Simulation summary

Q: What does r2SCAN meta-GGA give for an O atom (bonded to 1 In and 2 Zn; 3.62 Å from the defect) at interstitial H (charge +1; as a hydroxyl; nearest metals Zn at 2.4 Å, Zn at 2.5 Å, Zn at 2.7 Å, In at 3.1 Å and Ga at 3.4 Å) in InGaZnO4 (amorphous, low density, 5.53 g/cm³) (remark: such values missed their lab check; a learned potential made the glass; includes a lasting rearrangement of the glass)?
A: The ¹⁷O C_Q is 5.52 MHz and the electric field gradient asymmetry parameter is 0.75.

Q: What does HSE06 on r2SCAN geometries give for an O atom (of a hydroxyl; neighbours In at 2.20 Å (which has 6 O), In at 2.23 Å (6 O), In at 2.27 Å (5 O); H at 0.999 Å; 1.0 Å from the defect) at interstitial H (charge +1; as a hydroxyl; nearest metals In at 2.6 Å, In at 2.6 Å, In at 2.7 Å, Ga at 2.8 Å and Ga at 2.9 Å) in amorphous phase of In-Ga-Zn-O with 3:1:2 cation stoichiometry (remark: such values missed their lab check; a learned potential made the glass)?
A: The ¹⁷O C_Q is -4.23 MHz and the electric field gradient asymmetry parameter is 0.67.

Q: What does r2SCAN meta-GGA give for an O atom (bonded to 1 In and 3 Zn at 1.93 to 2.15 Å) in non-crystalline In-Zn oxide of metal composition In:Zn = 1:3 (defect-free, quenched sample 1) (remark: such values missed their lab check; a learned potential made the glass)?
A: The ¹⁷O C_Q is 1.77 MHz and the electric field gradient asymmetry parameter is 0.75.

Task: estimate the LAK on r2SCAN geometries result for an O atom (bonded to 2 Ga and 1 Zn; 3.04 Å from the defect) at interstitial H (charge -1; as a hydroxyl; nearest metals Ga at 2.4 Å, Zn at 2.6 Å, In at 2.9 Å, Zn at 3.0 Å and Zn at 3.0 Å) in amorphous In-Ga-Zn oxide (In:Ga:Zn = 1:3:2) (remark: such values missed their lab check; a learned potential made the glass; metals trap two of the electrons, and in HSE06 such forms are almost never as stable as charge +1; includes a lasting rearrangement of the glass).
Answer: ¹⁷O C_Q 3.91 MHz